We ran CCSD(T)//ωB97X-D3(BJ) on dissociative electron attachment to gas-phase SnHCl2 yielding H⁻ and SnCl2 (remark: not checked against measurements) and found that its thermochemical onset at 0 K is 0.28 eV.